ordered Ga<sub>0.25</sub>Al<sub>0.75</sub>P [P-43m], Al-site Be (BeAl), chemically ordered alloy / DFT (r2SCAN) / Bader charge on Be for defect charge state q = -1: 1.61 e